DFT results

With transition-state theory on r2SCAN+rVV10, we obtain for tricarbonyl(cycloheptatriene)molybdenum adsorbed on a full inhibitor layer of 3-hexyne (bound by hexyne → C6H9* + ½ H2; 3.4 per nm²) on clean W(110) surface (1.48 nm² cell, gas at 10 Pa) (remark: not checked against measurements; with estimated vibrations) a lg θeq for molecular adsorption at 250 °C, with no reactions considered of -8.9.

With transition-state theory on r2SCAN+rVV10, we obtain for tetrakis(dimethylamido)molybdenum adsorbed on a full inhibitor layer of acetic acid (bound by AcOH → C2H3O2* + ½ H2; 5.6 per nm²), less one molecule per cell, on clean TiN(100) (1.78 nm² cell, gas at 10 Pa) (remark: not checked against measurements; its electronic state is in doubt; with estimated vibrations) a lg θeq for molecular adsorption at 250 °C, with no reactions considered of -5.4.

With transition-state theory on r2SCAN+rVV10, we obtain for tetrakis(dimethylamido)hafnium adsorbed on a full inhibitor layer of pivalic acid (bound by tBuCOOH → C5H9O2* + ½ H2; 3.8 per nm²), less one molecule per cell, on clean Ru(0001) surface (1.57 nm² cell, gas at 10 Pa) (remark: not checked against measurements; with estimated vibrations) a lg θeq for molecular adsorption at 250 °C, with no reactions considered of -4.7.

Calculations on H2 adsorbed on clean NiAl(110) (0.92 nm² cell, gas at 10 Pa) with transition-state theory on rev-vdW-DF2//r2SCAN+rVV10 (remark: not checked against measurements) yield a lg θeq for molecular adsorption at 250 °C, with no reactions considered of -10.8.

With transition-state theory on ωB97M-V//r2SCAN+rVV10, we obtain for H2 adsorbed on a full inhibitor layer of butylphosphonic acid (bound by BuPO3H2 + OH* → PC4H10O3* + H2O; 3.3 per nm²) on amorphous HfO2 with 6.7 OH per nm² (1.19 nm² cell, gas at 10 Pa) (remark: r2SCAN+rVV10 missed its lab check on layers' densities and losses; one patch of a glass that a learned potential made) a lg θeq for molecular adsorption at 250 °C, with no reactions considered of -6.5.

With transition-state theory on optB88-vdW//r2SCAN+rVV10, we obtain for HCOOH adsorbed on methylated a-SiO2 (SiOCH model) with 2.8 Si-CH3 and 1.4 OH per nm² (1.45 nm² cell, gas at 10 Pa) (remark: not checked against measurements; one patch of a glass that a learned potential made; the slab may have a lower form) a lg θeq for molecular adsorption at 250 °C, with no reactions considered of -4.9.

Calculations on tetrakis(dimethylamido)hafnium adsorbed on a full inhibitor layer of acetylacetone (enol) (bound by Hacac + OH* → C5H7O2* + H2O; 3.1 per nm²) on amorphous Ta2O5 with 4.7 OH per nm² (1.27 nm² cell, gas at 10 Pa) with transition-state theory on r2SCAN+rVV10 (remark: not checked against measurements; one patch of a glass that a learned potential made; the slab has a lower form; with estimated vibrations) yield a lg θeq for molecular adsorption at 250 °C, with no reactions considered of -7.9.

With transition-state theory on r2SCAN+rVV10, we obtain for WF6 adsorbed on clean Mo(110) surface (1.12 nm² cell, gas at 10 Pa) (remark: the adsorbed molecule has a nearly broken bond) a lg θeq for molecular adsorption at 250 °C, with no reactions considered of 0.0.

With transition-state theory on r2SCAN+rVV10, we obtain for phenol adsorbed on amorphous Si3N4 film surface with NH2 and NH site densities of 4.3 and 4.3 nm⁻², respectively (1.16 nm² cell, gas at 10 Pa) (remark: not checked against measurements; one patch of a glass that a learned potential made; the slab has a lower form) a lg θeq for molecular adsorption at 250 °C, with no reactions considered of -3.7.

Calculations on bis(ethylcyclopentadienyl)ruthenium adsorbed on a full inhibitor layer of butylphosphonic acid (bound by BuPO3H2 + OH* → PC4H10O3* + H2O; 5.4 per nm²) on amorphous Al2O3 with 7.2 OH per nm² (1.11 nm² cell, gas at 10 Pa) with transition-state theory on ωB97M-V//r2SCAN+rVV10 (remark: not checked against measurements; one patch of a glass that a learned potential made; the reference layer relaxed to a lower form; the slab has a lower form; with estimated vibrations) yield a lg θeq for molecular adsorption at 250 °C, with no reactions considered of -7.0.

With transition-state theory on r2SCAN+rVV10, we obtain for tetrakis(dimethylamido)hafnium adsorbed on a full inhibitor layer of butylphosphonic acid (bound by BuPO3H2 + OH* → PC4H10O3* + H2O; 3.4 per nm²) on a-TiO2 (4.1 OH/nm²) (1.46 nm² cell, gas at 10 Pa) (remark: not checked against measurements; one patch of a glass that a learned potential made; with estimated vibrations) a lg θeq for molecular adsorption at 250 °C, with no reactions considered of -6.3.

With transition-state theory on rev-vdW-DF2//r2SCAN+rVV10, we obtain for hexanethiol adsorbed on clean Cu(111) surface (0.88 nm² cell, gas at 10 Pa) (remark: this method missed its lab check on desorption; crowded by its periodic images) a lg θeq for molecular adsorption at 250 °C, with no reactions considered of -3.9.

With transition-state theory on optB88-vdW//r2SCAN+rVV10, we obtain for H2O adsorbed on a full inhibitor layer of (dimethylamino)trimethylsilane (bound by SiMe3(NMe2) → SiC3H9* + C2H6N*; 1.3 per nm²) on clean C54-TiSi2(001) (1.57 nm² cell, gas at 10 Pa) (remark: r2SCAN+rVV10 missed its lab check on layers' densities and losses; the slab has a lower form) a lg θeq for molecular adsorption at 250 °C, with no reactions considered of -5.8.

With transition-state theory on optB88-vdW//r2SCAN+rVV10, we obtain for bis(ethylcyclopentadienyl)ruthenium adsorbed on a full inhibitor layer of butylphosphonic acid (bound by BuPO3H2 + OH* → PC4H10O3* + H2O; 5.6 per nm²) on Cu native-oxide surrogate, Cu2O(100) with 5.6 bridging OH per square nanometer (1.43 nm² cell, gas at 10 Pa) (remark: not checked against measurements; crowded by its periodic images; with estimated vibrations) a lg θeq for molecular adsorption at 250 °C, with no reactions considered of -8.5.